| Formula | Symmetry | System | Functional | Remark | Result | experiment |
|---|---|---|---|---|---|---|
| LuNiO3 | P21/c | (010) surface, ending in 2 O over Lu | r2SCAN meta-GGA | - | scalar surface stress ½ Tr f (positive if tensile) 1.5 N/m | - |
| rutile titania | P4$_{2}$/mnm | titanium monovacancy | r²SCAN with HSE06 band edges | - | (+/2+) thermodynamic transition level above the valence band edge 0.20 eV; (+/2+) thermodynamic transition level below the conduction band edge 3.18 eV; (4-/+) thermodynamic transition level above the valence band edge 0.94 eV; (4-/+) thermodynamic transition level below the conduction band edge 2.45 eV | - |
| K2AgAs3Se6 | P21/c | Ge on As's site, site 4e at 0.39 0.17 0.51 | r²SCAN+rVV10 with HSE06 band edges | - | unpaired electron count at charge +1 0.00; unpaired electron count at charge 0 1; unpaired electron count at charge -1 0.00 | - |
| CuAu-ordered In$_{0.5}$Al$_{0.5}$As(100) surface | P-4m2 | top layer AlAs, then InAs, from the bulk band edges | r²SCAN+rVV10 | - | CBM depth below vacuum 4.1 eV | - |
| monoclinic Sb1 Se3 Sn1(101) surface | P2$_{1}$/m | top layer Sb, then Se | r²SCAN+rVV10 | - | specific surface energy 0.3 J m⁻² | - |
| Ge (germanium) | - | substitutional carbon atom paired with a substitutional indium atom | HSE06 hybrid DFT | - | pairing energy (p-type limit, E$_{F}$ = E$_{v}$, energy released on pairing) 0.61 eV; pairing energy (E$_{F}$ = E$_{v}$ + E$_{g}$/2, energy released on pairing) 0.61 eV; pairing energy (n-type limit, E$_{F}$ = E$_{c}$, energy released on pairing) 0.61 eV; pairing energy (neutral pair from neutral constituents, energy released on pairing) 0.61 eV | - |
| defect chalcopyrite zinc gallium sulfide(110) surface | - | top layer half a layer of GaS$_{2}$, then ZnGaS$_{2}$ | r2SCAN meta-GGA | - | surface energy averaged over both terminations 0.69 J m⁻²; occupied surface-state energy relative to the VBM 0.92 eV; isotropic part of the mean tensile surface stress 0.0 N/m | - |
| NaGaO2 | Pna21 | Si on Ga's site | r²SCAN with HSE06 band edges | - | (0/+) thermodynamic transition level above the valence band edge 4.53 eV; (0/+) thermodynamic transition level below the conduction band edge 0.13 eV | - |
| monoclinic Ti$_{3}$O$_{5}$ (trititanium pentaoxide) | P2/c | - | r²SCAN+U | - | energy above the ground-state hull 0.0 meV atom⁻¹; mass per unit volume 4.25 g/cm³ | Ti3O5 (C2/m): density = 4.21 g/cm³ (298 K) |
| cubic ordered Cd$_{0.75}$Zn$_{0.25}$S | P-43m | nitrogen at the sulfur position, at the allowed chemical potentials that minimize its formation energy | r²SCAN with HSE06 band edges | - | ΔH$_{f}$ (E$_{F}$ = E$_{VBM}$ + E$_{g}$/2) 2.88 eV | - |
| alpha-tungsten monocarbide | - | Cr at infinite dilution | r2SCAN meta-GGA | it replaces W | solution energy at the solubility limit 0.67 eV; relaxation volume ΔV$_{rel}$ -3.6 Å³ per solute atom | - |
| monoclinic Ag2 F8 Ni1 Rh1 | P2/m | - | r2SCAN meta-GGA | - | μ$_{0M}$ 0.070 T; spin polarization P at the Fermi energy 99 % | - |
| monoclinic Na$_{2}$CrO$_{4}$·4H$_{2}$O(001) surface | P2$_{1}$/c | top layer H, then half a layer of Na and O, from the bulk band edges | r2SCAN meta-GGA | - | CBM depth below vacuum 3.6 eV | - |
| Ti3Sn5S12 | Pm | (001) surface, ending in S over Sn and S, from the bulk band edges | HSE06 hybrid DFT | - | IP 5.8 eV | - |
| orthorhombic Al2 Cu1 F2 O7 Si2(010) surface | Pnma | top layer F, then Al | r2SCAN meta-GGA | - | specific surface energy 0.9 J m⁻² | - |
| La5Ru3Al2 | I213 | (100) surface, ending in 2 La over Ru | r2SCAN meta-GGA | - | work function Φ 2.7 eV | - |